DFT results

[r2SCAN] TbGaAl (P-6m2): bulk modulus K = 78 GPa